Calculated properties

At the a collision-limit estimate on ωB97M(2)//PBE0-D3(BJ) level, the gas-phase reaction [Cu(OEt)]2 → 2 Cu(OEt) (remark: not checked against measurements) shows an upper-limit estimate of log10(k_∞ / s⁻¹) at T = 200 °C of -7.5, an upper-limit estimate of log10(k_∞ / s⁻¹) at T = 300 °C of -2.8 and an upper-limit estimate of log10(k_∞ / s⁻¹) at T = 400 °C of 0.5. At the LAK on r2SCAN geometries level, an O atom (bonded to 1 In and 3 Ga; 2.30 Å from the defect) at an O vacancy holding one H (charge -1; as H on metal; the missing O was bonded to 2 Ga and 1 Zn; nearest metals Ga at 1.9 Å, Zn at 2.1 Å, Ga at 2.7 Å, Ga at 3.1 Å and Zn at 3.4 Å) in InGaZnO4 in the amorphous state (remark: such values missed their lab check; a learned potential made the glass; it may ionize in a larger cell; metals trap two of the electrons, and in HSE06 such forms are almost never as stable as charge +1) shows a ¹⁷O quadrupole coupling C_Q (eQV_zz/h) of -2.49 MHz. At the PBEsol + transition-state theory with r2SCAN vibrations level, substitutional Os on the Al sublattice paired with a single Al vacancy in Al1 Os1 [No. 221] (remark: the same calculation in r2SCAN missed its lab check on diffusion in compounds; its lowest form is Os vacancy plus 2 × Os on Al's site; a lower path may exist) shows a log10 D_d (D_d in cm²/s, diffusivity of the defect itself, T = 300 °C) of -30.2. According to r2SCAN+rVV10, SiCl4 on the clean bixbyite In2O3(111) surface (non-dissociative adsorption, θ = 0.56 nm⁻²) (remark: not checked against measurements; at best metastable, as a reacted form is lower in r2SCAN+rVV10) has an E_slab+ads − E_slab − E_ads,free of -0.73 eV. According to r2SCAN+rVV10, perovskite SrTiO3 with 4 Ca for Sr in 8 formula units (one quasi-random cell, (001) film at -1% biaxial strain, space group Pm, pseudocubic axes a ≤ b) (remark: not checked against measurements; the perovskite cell's tilts and polarity may come from its cation order; for one orientation of the dopants; omits the quantum motion that keeps real SrTiO3 non-polar; includes local shifts around the defects) has a mean polar displacement Δ_Ti along a of 0.000 Å, an average polar displacement of Ti along b of 0.005 Å and a site-averaged Ti polar displacement δ_c of 0.102 Å. According to HSE06 + transition-state theory with a kT/h prefactor, V_O defect in the interface region of Al2O3 on Al0.25Ga0.75N(0001) (4.8 Å into the amorphous Al2O3 from interface 1, the Ga face, (0001), of Al0.25Ga0.75N against Al2O3, total charge +1, reaction: H in the O vacancy → the vacancy + H on a nearby anion) (remark: one path at one site in one model; not checked against measurements) has a log10 of the ZPE-corrected forward rate constant in s⁻¹ at 125 °C of -16.4, a log10 of the ZPE-corrected forward rate constant in s⁻¹ at 400 °C of -4.2, a log10 k_r (s⁻¹, ZPE-corrected, T = 125 °C) of 5.6 and a log10 k_r (s⁻¹, ZPE-corrected, T = 400 °C) of 8.8. According to r2SCAN, Ru impurity at the fcc Cu Σ9 (221)[1-10] symmetric tilt GB (substituted for Cu, areal solute concentration 2.61 atoms/nm²) (remark: the solute's site lies off the boundary plane) has a closest Ru-Cu approach of 2.53 Å, a Bader charge on the ruthenium solute of -0.23 e and an expansion normal to the boundary relative to the clean boundary of 0.05 Å. At the r2SCAN level, La interstitial at the 90° Shockley partial dislocation in Si [No. 227] (Burgers vector 1/6⟨112⟩, line along ⟨110⟩, glide plane (111), core structure: glide set, with the double-period reconstruction, one defect per 15.4 Å of line) shows a shortest interatomic distance from La in the bulk crystal (charge state +1) of 2.91 Å and a net charge on the lanthanum atom from Löwdin population analysis, for the bulk defect with total charge +1 of 0.60 e. According to r2SCAN+rVV10, the etch step (*Ge)(*GeCl)(*Si)SiCl + HCl(g) → (*Ge)(*Si)SiCl2 + *GeHCl (HCl breaking the Si-Ge dimer bond) on Si0.5Ge0.5(100)(2×1) with one Cl per dimer atom (1.22 nm² supercell) (remark: one random arrangement of the alloy) has a zero-point correction to the activation barrier from the adsorbed state of -0.07 eV, a ΔZPE of the transition state relative to the separated reactants of -0.04 eV, a change in zero-point energy on adsorption, before reaction of 0.03 eV and a ZPE(product) − ZPE(separated reactants) of 0.06 eV. According to ωB97M-V without VV10//ωB97X-D3(BJ), gaseous MoCl(CO)3 (name: tricarbonylchloromolybdenum) (remark: not checked against measurements) has a mean static electronic polarizability volume α′ of 15.5 Å^3. At the HSE06 (partly with r2SCAN force constants) + T-matrix and Boltzmann transport level, Mg on Si's site in 4H-SiC [P63mc] (4H polytype, quasi-cubic (k) Si site, charge -2, no free-carrier scattering, 1e20 defects/cm³, averaged over directions) (remark: the same calculation in r2SCAN missed its lab check on dopants that give free carriers) shows a lattice thermal conductivity κ_L at 300 K in the mass-only approximation for defect scattering of 464 W/m-K. At the ωB97X-D3(BJ) level, gaseous TeI3 (name: tellurium triiodide) shows a harmonic vibrational wavenumber (mode 1 of 6, in increasing order) of 40 cm^-1, a harmonic vibrational wavenumber (mode 2 of 6, in increasing order) of 63 cm^-1, a harmonic vibrational wavenumber (mode 3 of 6, in increasing order) of 64 cm^-1, a harmonic vibrational wavenumber (mode 4 of 6, in increasing order) of 160 cm^-1, a harmonic vibrational wavenumber (mode 5 of 6, in increasing order) of 166 cm^-1 and a harmonic vibrational wavenumber (mode 6 of 6, in increasing order) of 235 cm^-1. At the r2SCAN level, a Ti interstitial defect (Ti_i) in β-Si3N4 (total magnetic moment 2 μB for q = 0 and 1 μB for q = -1, metastable configuration at q = 0) (remark: one charge is never the lowest (negative U)) shows a generalised configuration coordinate offset ΔQ between the 0 and -1 charge states of 2.81 amu^½ Å and a max. atomic displacement, 0/-1 of 0.36 Å. At the r2SCAN + Boltzmann transport with a constant mean free path level, δ-YH2 (r²SCAN geometry) (remark: this method missed its lab check) shows a low-field Hall coefficient R_0 at T = 295 K of 0.128 ×10⁻¹⁰ m³/C. According to BEEF-vdW on rev-vdW-DF2 geometries, an ordered monolayer of the amine C8H19N (R-NH2 → RNH2*, R = octyl) on clean (111) facet of Cu2O (remark: this kind of calculation missed its lab check; a non-stoichiometric surface may be more stable; at one density or more, not every molecule is bonded to the surface; at one density or more, includes a rearrangement of the surface) has a molecular surface concentration (3.23 or 4.84, whichever has the lower energy per molecule) of 3.23 molecules/nm². At the harmonic transition-state theory on optB88-vdW//rev-vdW-DF2 level, the reaction SiIN(CH3)2* → N(CH3)2* + SiI* on Si-terminated tetragonal WSi2(112) (remark: the same calculation in rev-vdW-DF2 missed its lab check on barriers) shows a log10 of the forward rate constant in s⁻¹ at 200 °C of 11.8, a log10 of the forward rate constant in s⁻¹ at 300 °C of 12.1, a log10 of the forward rate constant in s⁻¹ at 400 °C of 12.2 and a log10 k_b (s⁻¹ per site, unit coverages) at 300 °C of 9.6. According to collision-limit rate theory on ωB97M-V//ωB97X-D3(BJ), the ligand redistribution NbF5(g) + AlI3(g) → NbF4I(g) + AlFI2(g) (remark: not checked against measurements; no saddle was found, and the real rate may be far lower) has a log10 of an upper limit on the reaction probability per collision at 100 °C in the high-pressure limit of -0.8, a log10 of an upper limit on the reaction probability per collision at 200 °C in the high-pressure limit of -0.5, a log10 of an upper limit on the reaction probability per collision at 300 °C in the high-pressure limit of -0.3 and a log10 of an upper limit on the reaction probability per collision at 400 °C in the high-pressure limit of -0.2. According to HSE06 band edges on the r2SCAN+rVV10 line-up, a capacitor at V = 0 (film: wurtzite Al0.67Sc0.33N (0001), both electrodes: TiN (111) with Ti termination) (8 cation planes thick, ordered alloy with zigzag chains of the rarer cation, rock-salt TiN strained to fit the film, abrupt single-domain model, with 1 N added for each outermost cation at its top interface, polarized toward the top interface) (remark: this method missed its lab check; the electrode is strained by up to 5.6%) has an E_C − E_F at the interface that the polarisation points away from of 1.00 eV, an n-type SBH (polarization into the interface) of 2.38 eV, a p-type Schottky barrier with polarisation pointing away from the interface of 3.30 eV and a hole Schottky barrier height with polarization pointing toward the interface of 1.91 eV. At the transition-state theory on rev-vdW-DF2//r2SCAN+rVV10 level, the reaction MoCl5 → MoCl4* + Cl* at a full inhibitor layer of butanoic acid (bound by nPrCOOH → C4H7O* + O* + ½ H2; 3.9 per nm²), less one molecule per cell, on bare Mo(110) surface (10 Pa gas pressure, 1.54 nm² cell) (remark: not checked against measurements; other bonds change too; with estimated vibrations) shows a common logarithm of the net per-site reaction rate in s⁻¹ at 250 °C, competition from other reactions ignored of 4.1, a common logarithm of the net per-site reaction rate in s⁻¹ at 400 °C, competition from other reactions ignored of 4.1 and a common logarithm of the net per-site reaction rate in s⁻¹ at 550 °C, competition from other reactions ignored of 3.9. At the TASK level, O interstitial near the amorphous HfO2/amorphous InGaZn4O7 interface (3.1 Å into the amorphous InGaZn4O7 from interface 1, bonded to 1 Ga + 1 In + 2 Zn at charge 0, bonded to 1 Ga + 1 In + 2 Zn at charge -2) (remark: one site in one model; a metastable level in HSE06; the glass itself may hold the carrier; includes a wider rearrangement of the stack; the same calculation in HSE06 missed its lab check) shows an E(0/-1) − E_V, with E_V of amorphous InGaZn4O7 of 0.93 eV and an E(-1/-2) − E_V, with E_V of amorphous InGaZn4O7 of 0.80 eV. At the ωB97M-V/SMD//B3LYP-D4 level, Si-H bond oxidation by HO2⁻ in water (Si cluster model Si(SiH3)3-H) (3 extra explicit H2O, [etchant] = 1 M, multistep oxidation pathway) (remark: this method missed its lab check; the change with temperature is unreliable; probably too high, as this functional overestimates saddles with a long O-O bond) shows an overall free-energy barrier ΔG‡ (80 °C, largest climb from the reactants or any earlier minimum) of 100.3 kJ/mol and a decadic logarithm of the Eyring–Polanyi rate per bond in s⁻¹ at 80 °C with etchant at 1 mol dm⁻³ of -2.0. According to transition-state theory on ωB97M-V//r2SCAN+rVV10, the reaction C3H9OSi* + H* → C3H10OSi at a full inhibitor layer of (dimethylamino)trimethylsilane (bound by SiMe3(NMe2) + H* → SiC3H9* + C2H7N; 2.5 per nm²) on amorphous HfO2 with 6.7 OH per 100 Å² of surface (surface cell area 1.19 nm²) (remark: r2SCAN+rVV10 missed its lab check on layers' densities and losses; one patch of a glass that a learned potential made) has a k_B T² d ln k_fwd/dT at 250 °C of 0.78 eV, a base-10 logarithm of the forward rate constant in s⁻¹ at 250 °C of 4.9, a log10 of the reverse rate constant in s⁻¹ at 250 °C of 12.9, a −k_B d ln k_des/d(1/T) of the gaseous product at 250 °C of 1.45 eV and a log10 k_des (k_des in s⁻¹) for the gaseous product at 250 °C of 4.4. At the PBE0-D3(BJ) level, the gas-phase reaction YCp2(OEt) → YCp2 + OEt (remark: not checked against measurements) shows a bond dissociation enthalpy (BDE) at 298 K of 456.8 kJ/mol and a reaction entropy at 298 K and 1 bar of 182 J/(mol K). At the RPBE//rev-vdW-DF2 level, the decomposition of adsorbed SiH2I2 to adsorbed SiHI2 and adsorbed H on silicon-terminated tetragonal MoSi2(112) with 16.9 extra silicon atoms preadsorbed per square nanometer (supercell area of 1.24 nm²) (remark: the layer has a lower arrangement that the search missed; the surface itself rearranges; counts from the reactant's rearranged layer; a lower path, on which other bonds change too, may exist) shows an apparent activation energy relative to the gas-phase reactant of 0.68 eV.